{"compound": "monoclinic CaMgO6", "space_group": "C2", "method": "DFT (r2SCAN)", "mixing energy relative to CaO3 and MgO3 in the Aea2 structure [meV atom⁻¹]": -15.20}